DFT results

When Cu substituting for C (Cu_C) in 4H-silicon carbide (P6_3mc) (4H structure, k site of the C sublattice, charge state 0, 2S = 3, n_def = 1e20 cm⁻³) is calculated with r²SCAN + T-matrix and Boltzmann transport (remark: this method missed its lab check; leaves out scattering by the defect's spin or reorientation), the 300 K lattice thermal conductivity k_⊥c is 179 W/(m K) and the c-axis lattice thermal conductivity κ_L at room temperature is 158 W/(m K).